Task: estimate the ωB97M-V//ωB97X-D3(BJ) result for the gas-phase insertion SiH2Cl2 + SiF2 → SiHCl2SiHF2.
Answer: κ_Eck at 100 °C for the highest-lying TS 1.1, κ_Eck at 200 °C for the highest-lying TS 1.1, κ_Eck at 300 °C for the highest-lying TS 1 and κ_Eck at 400 °C for the highest-lying TS 1

Task: estimate the optB88-vdW//rev-vdW-DF2 result for the surface reaction CNH2_ads → CNH_ads + H_ads on single-crystal Rh(111) (remark: not checked against measurements).
Answer: reaction energy with each species adsorbed separately 0.38 eV

Q: What does HSE06 on r²SCAN+rVV10 geometries give for tetragonal (P42/nmc) ZrO2 with Ti on 3.12% of the cation sites (stress-free, one quasi-random Zr31TiO64 cell) (remark: not checked against measurements)?
A: The HOMO energy relative to the polar Pca2_1 phase, anion-aligned is -0.16 eV and the conduction-band offset relative to the polar Pca21 phase (anion-aligned) is 0.35 eV.

Task: estimate the B2GP-PLYP-D3(BJ)//ωB97X-D3(BJ) result for the gas-phase dissociative ionization e⁻ + AlMe(PH3) → AlMe + PH3⁺ + 2 e⁻ (remark: not checked against measurements).
Answer: E_th (thermochemical, 0 K) 9.81 eV

Q: What does r²SCAN + T-matrix give for Mn on C's site in C (space group Fd-3m) (charge -1) (remark: not checked against measurements)?
A: The frequency of resonant phonon scattering is 8.9 THz.

Task: estimate the HSE06 hybrid DFT result for the point defect As_Al in 2H-AlN (charge -3, spin 1/2, about C1 symmetry, nucleus: Al with 4 N at 1.84 to 1.92 Å, 2.73 Å from the atom with the most spin) (remark: this charge is never the stable one; the isotropic part lacks core polarization).
Answer: principal ²⁷Al hyperfine coupling of smallest magnitude -6.14 MHz, principal ²⁷Al hyperfine coupling of second-largest magnitude -9.67 MHz and largest-magnitude principal component of A(²⁷Al) -10.4 MHz

Q: What does r²SCAN+rVV10 give for the reaction SiH2(g) + Cl* → SiH2Cl* (insertion in a surface bond) at a surface Si atom that is rebonded to a step on Cl-covered Si(001)-2×1 with rebonded SB steps (4.73 nm² cell) (remark: not checked against measurements; a higher saddle may lie on the way; a structure isn't fully relaxed)?
A: The transition-state energy relative to the separated reactants is -0.59 eV.

Task: estimate the r²SCAN ΔSCF on r²SCAN+rVV10 geometries result for an I atom (bonded to Hf) of intact adsorbed HfI4 on Ru(0001) surface with a 1/4 ML p(2×2) oxygen adlayer in hcp hollow sites (at a coverage of 0.99/nm²) (remark: not checked against measurements; partly dissociated, with a bond stretched by over 18%; a bond of the surface opens).
Answer: chemical shift of the iodine 3d5/2 binding energy relative to iodine bonded to hafnium in HfI4 vapour, corrected by adding the work function of the adsorbate-free surface -1.94 eV, I 3d5/2 BE shift, initial-state part (adsorbate-free surface WF added, reference: I bonded to Hf in gas-phase HfI4) -0.24 eV and final-state effect on the I 3d5/2 core-electron binding energy shift from I bonded to Hf in gaseous HfI4, with energy scales aligned by adding the adsorbate-free surface's work function -1.70 eV

Task: estimate the r2SCAN meta-GGA result for an O atom (bonded to 2 Ga and 1 Zn at 1.84 to 1.95 Å) (the higher in coupling of 2 such) in amorphous oxide of Ga and Zn in the atomic ratio 1:1 (undefected host, quenched structure no. 2) (remark: such values missed their lab check; a learned potential made the glass).
Answer: electric quadrupole coupling constant C_Q of the O-17 nucleus 5.87 MHz and EFG tensor asymmetry 0.06

Q: What does harmonic transition-state theory on optB88-vdW//rev-vdW-DF2 give for the reaction Al(C2H5)3* → Al(C2H5)2* + C2H5* on Al-terminated RuAl(100) precovered with 1.9 tmm per nm² (1.07 nm² cell, tmm: trimethylenemethane) (remark: the same calculation in rev-vdW-DF2 missed its lab check on clean surfaces' barriers; the barrier may be too high, as the path starts above the reactants' lowest state; may be too fast, as any rise to the separated fragments isn't counted)?
A: The log10 k_f(200 °C) in s⁻¹ is 1.9, the log10 k_f(300 °C) in s⁻¹ is 3.9, the log10 k_f(400 °C) in s⁻¹ is 5.2 and the log10 of the reactive uptake coefficient at 300 °C, excluding site blocking by the layer is -2.0.

Task: estimate the ωB97M-V/SMD//B3LYP-D4 with 12 explicit outer waters and a learned potential's vibrations result for the aqueous conversion of [Ru(C3H2O4)(H2O)4]⁺ (octahedral, doublet, ligand bound by 2 carboxyl O) to [Ru(C3H3O4)(OH)(H2O)4]⁺ (octahedral, doublet, ligand bound by 1 carboxyl O, protonated at carboxyl O) (balanced by liquid water; ligand, in any protonation state: malonate) (remark: not checked against measurements; unsure by about 10 kJ/mol).
Answer: standard-state Gibbs free energy change (25 °C) 40.0 kJ/mol

Task: estimate the LAK on r²SCAN geometries result for an In atom (neighbours O at 2.09, 2.13, 2.24, 2.26, 2.27 and 2.29 Å; nearest metal Ga at 3.07 Å; 4.62 Å from the defect) at an O vacancy (charge +1; the missing O was bonded to 3 In; nearest metals In at 1.8 Å, In at 2.3 Å, In at 2.4 Å, Ga at 2.9 Å and Ga at 3.5 Å) in amorphous InGaZnO4 generated with a cooling rate of 3 K/ps (remark: a learned potential made the glass; it may ionize in a larger cell; this form is never the stable one in HSE06).
Answer: s-like net spin within the atom's PAW radius 0.004 electrons, atomic p spin population (PAW sphere) 0.001 electrons and atomic d spin population ρ_d within the PAW radius 0.000 electrons

Q: What does CCSD(T)//ωB97X-D3(BJ) give for the MoClI⁺ + Cl + 2e⁻ channel in electron ionization of gaseous MoCl2I (remark: not checked against measurements)?
A: The E_th (thermochemical, 0 K) is 12.21 eV.

Q: What does ωB97M-V/SMD//B3LYP-D4 give for Si-Br bond cleavage in SiH(SiH3)2-Br (cluster model of halogen-etched Si) by aqueous HF2⁻ (associative attack at 1 molar etchant, with 3 more water molecules included explicitly) (remark: this method missed its lab check; in ωB97M-V/SMD it lies below a neighboring minimum, so is no barrier from that side)?
A: The Gibbs free energy of the first transition state (Si-F bond formation and H transfer) relative to the separated reactants at 25 °C is 16.8 kJ/mol.

Q: What does DFT (PBEsol) give for off-center C_Co in CoSi (space group P2_13) (remark: not checked against measurements)?
A: The relative formation energy of C (most stable site = 0) under extreme Co-rich conditions, at which a native defect forms at no energy cost is 3.23 eV, the relative formation energy of C (most stable site = 0) under extreme Si-rich conditions, at which a native defect forms at no energy cost is 0.00 eV and the formation energy relative to the most stable C site, at the midpoint of the chemical potential range is 1.20 eV.

Task: estimate the r2SCAN meta-GGA result for the C_O-C_O complex in baddeleyite-type HfO2 (charge -1, at a 4-fold site of O and a 3-fold site of O, C1 symmetry, atom: one of the defect's two C, with 1 C and 4 Hf as neighbours).
Answer: highest single-atom vibrational wavenumber with all other atoms frozen 803 1/cm, single-atom vibrational frequency along the axis of intermediate stiffness with all other atoms frozen 760 1/cm and Einstein wavenumber along the softest principal axis (all other atoms fixed) 520 1/cm